Calculated properties

When indium on the silicon site near the interface of a-SiO$_2$ on a-InGaZnO$_4$ (2.1 Å from interface 2 in a-SiO$_2$, coordinated by 4 O) is calculated with TASK (remark: one site in one model; shallow levels aren't counted; includes a wider rearrangement of the stack), the thermodynamically stable charge state with E$_F$ at the valence band maximum of amorphous InGaZnO$_4$ is 1 e and the thermodynamically stable charge state for E$_F$ at the a-InGaZnO$_4$ CBM is -1 e. We ran LC-ωPBE on a near-interface Ge DB (three O back bonds) in nitrided GeO$_2$ on Ge(001) (5.1 Å into the amorphous GeO2 from interface 1, total charge 0, reaction: Ge• + HF → Ge-F + H) (remark: one path at one site in one model; the released atom ends up bonded, not free; an end point may not be fully relaxed; more than one step, with one saddle converged; not checked against measurements) and found that its ΔE‡ (forward) is 1.72 eV. When thermal ALD of TaSi2 on Si-terminated TaSi2(10-12) from TaBr5, then SiH2Cl2 (doses: 10 Pa for 2 s then 100 Pa for 10 s, with 5 s purges) is calculated with a mean-field microkinetic model on r2SCAN+rVV10//rev-vdW-DF2 (worse than guessing on published processes) (remark: this model missed its lab check; some by-products' volatility is assumed; etching; that may be false, as this functional puts deposition too far uphill; the amount may depend on the film's assumed reach), the net Si atom uptake per ALD cycle at 400 °C is -0.43 atoms/nm² and the net Ta atom uptake per ALD cycle at 400 °C is -0.21 atoms/nm². We ran LAK with a full core hole on r2SCAN geometries on an O atom (neighbours Ga at 1.87 Å (which has 4 O), In at 2.13 Å (6 O), In at 2.16 Å (5 O)) in amorphous InGaZnO_x (In/Ga/Zn molar ratio 4/2/3) (no defects, quench #6, broadening = 1 eV, energy calibrated to expt. ZnO peak) (remark: not checked against measurements; a learned potential made the glass) and found that its cross section at the 1st of 5 maxima in the O K-edge NEXAFS spectrum is 0.93 Mb, its peak absorption cross section at the oxygen K edge (2nd peak out of 5) is 0.69 Mb, its peak absorption cross section σ$_{peak}$ at the oxygen K edge (3rd peak out of 5) is 0.67 Mb, its peak absorption cross section σ$_{peak}$ at the oxygen K edge (4th peak out of 5) is 0.41 Mb and its peak absorption cross section σ$_{peak}$ at the oxygen K edge (5th peak out of 5) is 0.47 Mb.